VWMoRu [F-43m]
functional: r2SCAN
mean density of states in a window of roughly ±0.4 eV centred on EF: 0.936 states/eV per atom

V2Sn2S5Se3 [Pm, no. 6], chlorine atom occupying a selenium lattice site (Cl_{Se}) (site 2 of 3), 1 of 6 replaced
functional: r2SCAN
remark: doubtful: the cells may differ in a second way, such as a distortion that only some of them made, so their differences needn't come from the stated change
mean density of states in a window of roughly ±0.4 eV centred on EF: 0.347 states/eV per atom
spin polarisation near the Fermi level: 73.32 %

Ti3NbMn4 [Pmmm, no. 47], tungsten atom occupying a titanium lattice site (W_{Ti}) (14-fold site), 1 of 12 replaced
functional: r2SCAN
mean density of states in a window of roughly ±0.4 eV centred on EF: 0.914 states/eV per atom

SrMgCu2Ga2 [C2/m], In substituting for Mg, 1 in 4
functional: r2SCAN
mean density of states in a window of roughly ±0.4 eV centred on EF: 0.358 states/eV per atom

NbPt3 [I4/mmm, no. 139], neutral interstitial boron atom (B_{i}), supercell of 36 atoms
functional: r2SCAN+SOC
mean density of states in a window of roughly ±0.4 eV centred on EF: 0.537 states/eV per atom

ZrPdTe4 [P-3m1, no. 164], titanium atom occupying a zirconium lattice site (Ti_{Zr}), 1 of 4 replaced
functional: PBEsol+SOC
mean density of states in a window of roughly ±0.4 eV centred on EF: 0.535 states/eV per atom

UIrSi3 [I4mm, no. 107], palladium atom occupying an iridium lattice site (Pd_{Ir}), 1 of 5 replaced
functional: rVV10
mean density of states in a window of roughly ±0.4 eV centred on EF: 1.006 states/eV per atom
spin polarisation near the Fermi level: 62.19 %
total spin magnetic moment of the cell: 12.17 μB
largest local spin magnetic moment μ_spin: 2.172 μB

Mg3Pt3In2 [P63/mcm, no. 193]
functional: r2SCAN
mean density of states in a window of roughly ±0.4 eV centred on EF: 0.339 states/eV per atom

BaLaPd2As2 [P-3m1, no. 164], neutral lanthanum monovacancy (V_{La}), supercell of 24 atoms
functional: r2SCAN
mean density of states in a window of roughly ±0.4 eV centred on EF: 0.668 states/eV per atom

CrPd2Au [P4/mmm], Pt substituting for Au, 1 in 8
functional: r2SCAN
mean density of states in a window of roughly ±0.4 eV centred on EF: 0.922 states/eV per atom
spin polarisation near the Fermi level: 54.71 %
total spin magnetic moment of the cell: 28.38 μB
largest local spin magnetic moment μ_spin: 3.608 μB

TiMo2Se6 [P3m1, no. 156], arsenic atom occupying a selenium lattice site (As_{Se}) (site 6 of 6), 1 of 24 replaced
functional: HSE06
mean density of states in a window of roughly ±0.4 eV centred on EF: 0.177 states/eV per atom

TiMo3S4Se4 [P3m1], neutral Se vacancy (site 1 of 4), 36-atom cell
functional: r2SCAN
mean density of states in a window of roughly ±0.4 eV centred on EF: 0.184 states/eV per atom

La2PTe [R3m, no. 160], neutral phosphorus monovacancy (V_{P}), supercell of 28 atoms
functional: TM
mean density of states in a window of roughly ±0.4 eV centred on EF: 0.583 states/eV per atom

Pd5Sn2 [C2/c]
functional: r2SCAN-L
mean density of states in a window of roughly ±0.4 eV centred on EF: 0.377 states/eV per atom

TiW [Pmmn, no. 59], neutral tungsten monovacancy (V_{W}) (next to 8 Ti and 6 W), supercell of 32 atoms
functional: HSE12
mean density of states in a window of roughly ±0.4 eV centred on EF: 0.783 states/eV per atom

HfZr4CN4 [I4mm, no. 107], lead atom occupying a zirconium lattice site (Pb_{Zr}) (site 3 of 4), 1 of 20 replaced
functional: HSE06
mean density of states in a window of roughly ±0.4 eV centred on EF: 0.227 states/eV per atom

NbMoCoAl9 [P312, no. 149]
functional: LDA
mean density of states in a window of roughly ±0.4 eV centred on EF: 0.672 states/eV per atom

HfNi11P [C2/m, no. 12], neutral nickel monovacancy (V_{Ni}) (next to 10 Ni), supercell of 26 atoms
functional: HSE06
remark: doubtful: the cells may be in different spin or electronic states, so their differences needn't come from the stated change
mean density of states in a window of roughly ±0.4 eV centred on EF: 0.277 states/eV per atom
spin polarisation near the Fermi level: -4.38 %
total spin magnetic moment of the cell: 14.21 μB
largest local spin magnetic moment μ_spin: 1.042 μB

TiAu4Zn3 [P4/mmm, no. 123], cadmium atom occupying a gold lattice site (Cd_{Au}), 1 of 16 replaced
functional: optB88-vdW
mean density of states in a window of roughly ±0.4 eV centred on EF: 0.517 states/eV per atom

HfFePdAl [I-4m2, no. 119], cadmium atom occupying an aluminum lattice site (Cd_{Al}), 1 of 8 replaced
functional: r2SCAN
mean density of states in a window of roughly ±0.4 eV centred on EF: 0.643 states/eV per atom
total spin magnetic moment of the cell: 0.000 μB
largest local spin magnetic moment μ_spin: 2.046 μB

BaAuGa [P213, no. 198], neutral gallium monovacancy (V_{Ga}), supercell of 24 atoms
functional: HSE06
mean density of states in a window of roughly ±0.4 eV centred on EF: 0.453 states/eV per atom

La2AgAu3Sn4 [P-4m2, no. 115], neutral antisite silver on the tin sublattice (Ag_{Sn}) (site 2 of 3), supercell of 30 atoms
functional: r2SCAN
mean density of states in a window of roughly ±0.4 eV centred on EF: 0.357 states/eV per atom

Ga2Al3 [R-3m, no. 166]
functional: BLYP
mean density of states in a window of roughly ±0.4 eV centred on EF: 0.375 states/eV per atom

Pd5Cu5B2 [F-43m], O substituting for B, 1 in 4
functional: r2SCAN
mean density of states in a window of roughly ±0.4 eV centred on EF: 0.320 states/eV per atom